First-principles data

Ta₂HfAsP₂ [#38] was studied in GGA-PBEsol (remark: without LO-TO splitting), where its ω_max(Γ) equals 357 cm^-1.

Cd₄HgS₃Te₂ [#160] (+4.5% shear, axes [112̄0] and [11̄00]) was studied in PET-OMat-S (machine-learned potential) (remark: without LO-TO splitting), where its ω_max(Γ) equals 270 cm^-1.

the V-Pt compound V₅Pt [#12] (with the lattice vectors of Ta₅Pt) was studied in GGA-PBEsol (remark: without LO-TO splitting), where its ω_max(Γ) equals 216 cm^-1.

Within HSE06 hybrid DFT, BaCaIrAgN [Imma] (+1% biaxial strain in the (001) plane, other dimensions held) (remark: without LO-TO splitting) is found to have an ω_max(Γ) of 772 cm^-1.